First-principles data

We ran DFT (r2SCAN) on a (10-10)-oriented surface of rhombohedral IrCo2NiGa4 intermetallic (space group R-3m) (4.7 Å film) and found that its density of states within about 0.2 eV of the Fermi energy is 0.444 states/eV per atom, its electron spin polarization in an energy window around EF is -17.97 % and its largest local magnetic moment (spin contribution) is 1.823 Bohr magnetons.

We ran r2SCAN+D3(BJ)-ATM+SOC on a (10-10)-oriented surface of hexagonal lanthanum gold gallium germanide (La3AuGa3Ge2) (space group P-62m) (18.9 Å film) and found that its density of states within about 0.2 eV of the Fermi energy is 0.433 states/eV per atom.

When a film, in (100) orientation, of Hf5C4N (about 11 Å thick ({310} on the underlying cubic axes)) is calculated with hybrid DFT (HSE06), the density of states within about 0.2 eV of the Fermi energy is 0.098 states/eV per atom.

When a (10-10)-oriented surface of rhombohedral In5Sn intermetallic (space group R32) (4.9 Å film) is calculated with DFT-PBEsol (remark: doubtful), the density of states within about 0.2 eV of the Fermi energy is 0.423 states/eV per atom.

When tetragonal NbWMo3 intermetallic (space group I4mm) is calculated with DFT-PBEsol, the density of states within about 0.2 eV of the Fermi energy is 0.485 states/eV per atom, the VRH shear modulus G is 120.8 GPa, the Hill-averaged Young's modulus is 315.1 GPa, the elastic stiffness constant C11 is 478.7 GPa, the elastic stiffness constant C12 is 164.3 GPa and the elastic stiffness constant C13 is 164.6 GPa.

We ran DFT-PBEsol on the (110) surface of Y3Au2Ge4 (space group C2/m) (8.0 Å film) and found that its density of states within about 0.2 eV of the Fermi energy is 0.326 states/eV per atom.

We ran r2SCAN+SOC on cubic TiV2Ru intermetallic (space group F-43m) and found that its density of states within about 0.2 eV of the Fermi energy is 1.143 states/eV per atom and its average band velocity magnitude at EF is 3.739 10⁵ m/s.

When a (1 0 0)-oriented surface of monoclinic ZrPd6Au2 intermetallic (space group C2/m) (8.4 Å film) is calculated with HISS, the density of states within about 0.2 eV of the Fermi energy is 0.210 states/eV per atom.

We ran optPBE-vdW on a (11-20)-oriented surface of rhombohedral Co2Cu5 intermetallic (space group R-3m) (6.2 Å film) and found that its density of states within about 0.2 eV of the Fermi energy is 0.630 states/eV per atom, its electron spin polarization in an energy window around EF is -46.82 % and its largest local magnetic moment (spin contribution) is 1.797 Bohr magnetons.

We ran DFT-PBEsol on the (001) surface of Mg3MoN3 (space group Cmcm) (11.1 Å film) and found that its density of states within about 0.2 eV of the Fermi energy is 0.230 states/eV per atom.

We ran rev-vdW-DF2 on ScPtAg (space group P4/nmm) and found that its density of states within about 0.2 eV of the Fermi energy is 0.531 states/eV per atom.

We ran mBEEF on a film, in (110) orientation, of NbCu2 intermetallic (about 10 Å thick ({100} on the underlying cubic axes), with Ag for the outermost Cu) and found that its density of states within about 0.2 eV of the Fermi energy is 0.725 states/eV per atom.

When rhombohedral BaRh2In intermetallic (space group R-3m) is calculated with DFT (r2SCAN), the density of states within about 0.2 eV of the Fermi energy is 0.727 states/eV per atom and the average band velocity magnitude at EF is 3.763 10⁵ m/s.

When trigonal lanthanum gold zinc arsenide (LaAuZnAs2) (space group P3m1) is calculated with vdW-DF2, the density of states within about 0.2 eV of the Fermi energy is 0.062 states/eV per atom.

We ran DFT (r2SCAN) on a (110) film of GdCu2In (about 9 Å thick, with Ti for the outermost Gd) and found that its density of states within about 0.2 eV of the Fermi energy is 0.414 states/eV per atom, its electron spin polarization in an energy window around EF is -24.94 % and its largest local magnetic moment (spin contribution) is 7.103 Bohr magnetons.

When tetragonal W8Cr intermetallic (space group I4/mmm) is calculated with vdW-DF-cx, the density of states within about 0.2 eV of the Fermi energy is 0.500 states/eV per atom.

When a film, in (010) orientation, of FeCo5 intermetallic (about 10 Å thick, with Ni for the outermost Co) is calculated with DFT (r2SCAN), the density of states within about 0.2 eV of the Fermi energy is 0.859 states/eV per atom, the electron spin polarization in an energy window around EF is -74.23 % and the largest local magnetic moment (spin contribution) is 3.026 Bohr magnetons.

We ran v2-sregTM on a (1 1 0)-oriented surface of tetragonal Ti2W intermetallic (space group I4/mmm) (11.3 Å film) and found that its density of states within about 0.2 eV of the Fermi energy is 1.646 states/eV per atom.

When a film, in (101) orientation, of LaYAu4 intermetallic (about 10 Å thick) is calculated with TASK (remark: doubtful), the density of states within about 0.2 eV of the Fermi energy is 0.406 states/eV per atom.

We ran DFT (r2SCAN) on tetragonal Ta4Pt intermetallic (space group I4/m) and found that its density of states within about 0.2 eV of the Fermi energy is 0.693 states/eV per atom.

We ran DFT (r2SCAN) on the (110) surface of Rh5Pt (space group P4/mmm) (7.6 Å film) and found that its density of states within about 0.2 eV of the Fermi energy is 1.804 states/eV per atom.

We ran r2SCAN+SOC on a (1 0 0)-oriented surface of monoclinic BaPt2GeBi (space group P2_1/m) (19.1 Å film) and found that its density of states within about 0.2 eV of the Fermi energy is 0.438 states/eV per atom.

When a (0 0 1)-oriented surface of orthorhombic V2Ru intermetallic (space group Cmcm) (10.5 Å film) is calculated with DFT (r2SCAN), the density of states within about 0.2 eV of the Fermi energy is 0.950 states/eV per atom.

We ran SG4 on a (1 0 0)-oriented surface of orthorhombic yttrium cobalt germanide (YCoGe2) (space group Cmcm) (6.1 Å film) and found that its density of states within about 0.2 eV of the Fermi energy is 0.783 states/eV per atom.

We ran DFT (r2SCAN) on a (1 1 0)-oriented surface of cubic cobalt nickel arsenide (CoNiAs) (space group F-43m) (3.8 Å film) and found that its density of states within about 0.2 eV of the Fermi energy is 0.799 states/eV per atom.

We ran DFT (r2SCAN) on MgHf4N5 (space group I4/m) and found that its density of states within about 0.2 eV of the Fermi energy is 0.200 states/eV per atom.

We ran HSE03 on orthorhombic barium iridium oxide (Ba2IrO3) (space group Immm) and found that its density of states within about 0.2 eV of the Fermi energy is 0.241 states/eV per atom.

We ran DFT-PBEsol on the (11-20) surface of SrNiCu2 (space group R-3m) (4.1 Å film) and found that its density of states within about 0.2 eV of the Fermi energy is 0.614 states/eV per atom.

We ran DFT-PBEsol on a (1 1 0)-oriented surface of tetragonal V5W4Cr intermetallic (space group P4/mmm) (4.3 Å film) and found that its density of states within about 0.2 eV of the Fermi energy is 1.536 states/eV per atom.

We ran DFT (r2SCAN) on a film, in (110) orientation, of Ba3Ga2 intermetallic (about 12 Å thick, with Eu for the outermost Ba) and found that its density of states within about 0.2 eV of the Fermi energy is 0.734 states/eV per atom, its electron spin polarization in an energy window around EF is 20.82 % and its largest local magnetic moment (spin contribution) is 7.080 Bohr magnetons.

We ran DFT (r2SCAN) on a (100) film of Pt3Ni (about 8 Å thick, with V for the outermost Ni) and found that its density of states within about 0.2 eV of the Fermi energy is 1.105 states/eV per atom, its electron spin polarization in an energy window around EF is -4.88 % and its largest local magnetic moment (spin contribution) is 1.507 Bohr magnetons.

When the (11-20) surface of Ni2AuSn4 (space group R-3m) (10.5 Å film) is calculated with BEEF-vdW, the density of states within about 0.2 eV of the Fermi energy is 0.499 states/eV per atom.